{"formula": "HfSiO4", "sg": "I4_1/amd, No. 141", "case": "Al-on-Si substitution complexed with a B-on-Si substitution (Al_Si–B_Si)", "xc": "HSE06 hybrid DFT", "remark": "Al_Si–B_Si can rearrange into a lower defect; shallow levels aren't counted", "lowest stable charge [e]": -2}